r²SCAN+rVV10 predicts that orthorhombic GeSbTe₂Se [Cmc2₁] has a density ρ of 6.02 g/cm^3, a signed distance to the hull of all other phases (positive above) of 61 meV/atom, an E_coh of 3.02 eV/atom and a total DOS at the Fermi energy of 0.24 per eV per atom.